We ran r2SCAN+rVV10 on a (110) SrO/BaO superlattice in the rock-salt structure (1/1 cation-layer stacking, stress-free) (remark: not checked against measurements) and found that its energy relative to 0.5 rock-salt SrO + 0.5 rock-salt BaO is 106.6 meV per formula unit.